Simulation summary

formula	space group	method	remark	ΔE relative to the Pmma configuration [meV atom⁻¹]
TaSbO5	Pmmm	HSE03	doubtful: it includes the strain energy of another functional's geometry	15.57
SiGe	C2/c	Tersoff (force field)	-	-1.445
NbZrN2	Amm2	SevenNet-0 (machine-learned potential)	-	-2.051